Computed values

Ba2SnS4 in Ama2, (100) slab, terminated by half a plane of Ba over S
functional: r2SCAN+rVV10
outward displacement of the outermost Ba atoms relative to the slab centre: -0.28 Å

NiF3 (nickel trifluoride) in R-3, (0001) slab, terminated by half a plane of Ni over 3 F
functional: r2SCAN+U
remark: The electron affinity lies outside the usual range, so it may be wrong
outward displacement of the outermost Ni atoms relative to the slab centre: -1.98 Å

SrZnF4 in I41/a, (001) surface, ending in 2 F over SrZn
functional: r2SCAN
outward displacement of the outermost F atoms relative to the slab centre: -0.08 Å

FeCoGe4 in Cmmm, (110) slab, terminated by half a plane of Co over Ge
functional: r2SCAN
outward displacement of the outermost Co atoms relative to the slab centre: -0.17 Å